Calculated properties

When LiPbSeI (R3m) is calculated with r2SCAN+rVV10, the E_above_hull is 44 meV per atom, the cohesive energy of the solid is 3.19 eV/atom, the volumetric mass density is 6.16 g/cm^3 and the heat of formation with spin-orbit effects included is -0.917 eV/atom.